First-principles data

compound & symmetry & case & method & remark & result \\
\hline
MgMnSe2 & P-4m2 & - & PBE & - & me* 1.52 mₑ \\
BaCaO6Ti2 & P4/mmm & -2% uniaxial strain parallel to [001] & PBE & doubtful & hole effective mass mh* harmonically averaged over directions 1.201 mₑ \\
Mo2Re & Fmmm & +2% biaxial strain in (001), no Poisson relaxation & PET-OMat-S (machine-learned potential) & - & strain energy per atom 22.71 meV/atom; average in-plane stress (tensile positive) 11.10 GPa \\
CrMoN2 & P-3m1 & P-3m1 ordered phase, 62% dissimilar pairs & SevenNet-l3i5 (machine-learned potential) & doubtful: the cells may differ in a second way, such as a distortion that only some of them made, so their differences needn't come from the stated change & modulus of rigidity (Hill average) 154.0 GPa; isotropic Young's modulus in the Voigt–Reuss–Hill (VRH) scheme 395.9 GPa; frequency of the highest optical mode at Γ in the computed cell 672.0 cm⁻¹; total energy with respect to the Cc-ordered phase 4.675 meV/atom; ν (Hill average) 0.285; longitudinal sound speed in the polycrystalline material 8.062 km/s \\
Hf2Ti3CN4 & R3m & -3% biaxial strain in the (0001) plane & PBE & - & lattice strain Δd/d0 of the (0001) planes 2.203 % \\
Co3Li2NiO8 & R3m & under 4.5 GPa & MACE-MPA-0 (machine-learned potential) & - & average volume per atom 9.3 Å³/atom \\
LiNb2O5 & Cmmm & +2.25% uniaxial strain parallel to [010] & r²SCAN & - & maximum first-shell Li–neighbour separation r_max 2.868 Å; average lateral strain -0.318 % \\
rhombohedral BaO3Ti & R3m & -0.8% uniaxial strain parallel to [0001] & CHGNet 0.3.0+D3(BJ) (machine-learned potential) & - & strain energy per atom 0.572 meV/atom; uniaxial normal stress (compression negative) -1.772 GPa \\